Simulation summary

the aqueous cleavage of the Si-Si bond of SiH(OH)2-SiH3 (a cluster model of silicon) by water (helped by NH3) (3 further explicit waters, etchant at 1 mol/L, associative path) was studied in ωB97M-V/C-PCM//B3LYP-D4 (remark: this method missed its lab check; in ωB97M-V/SMD it lies below a neighboring minimum, so is no barrier from that side), where its G(TS1) − G(separated reactants) for Si–O formation at 25 °C equals 46.5 kJ/mol and its free energy of the hydrogen-transfer transition state TS2 with respect to the isolated reactants at 25 °C equals 48.3 kJ/mol. Si-N bond breaking by H2O in the water-solvated Si(OH)$_3$-N(CH$_3$)SiH$_3$ cluster model of SiCN (neat H₂O, associative path, 3 added explicit H₂O) was studied in r2SCAN-D4/SMD//B3LYP-D4 (remark: this method missed its lab check; in ωB97M-V/SMD it lies below a neighboring minimum, so is no barrier from that side), where its G(TS1) − G(separated reactants) for Si–O formation at 25 °C equals 68.0 kJ/mol. Ge–Sn bond oxidation in GeF$_3$-SnH$_3$ (GeSn cluster model) by aqueous H$_2$O$_2$ (3 extra explicit H2O, [etchant] = 1 M, multistep oxidation pathway) was studied in ωB97M-V/SMD//B3LYP-D4 (remark: this method missed its lab check; no saddle was found, so a constrained structure stands in for it), where its G(TS1) − G(separated reactants) for Ge–O formation at 25 °C equals 33.4 kJ/mol. Within r2SCAN-D4/SMD//B3LYP-D4, the aqueous-phase reaction of OH⁻ and N(CH$_3$)$_4$⁺ with the silicon cluster model Si(SiH$_3$)$_2$F-SiH$_3$ that breaks the Si–Si bond (associative route in 1 M pre-associated etchant with 3 extra explicit solvent waters) (remark: this method missed its lab check; in ωB97M-V/SMD it lies below a neighboring minimum, so is no barrier from that side; a structure keeps a stray imaginary mode) is found to have a Gibbs free energy difference ΔG at 25 °C of transition state 1 (Si-O formation accompanied by H transfer) with respect to the sum of the isolated reactants of 17.4 kJ/mol.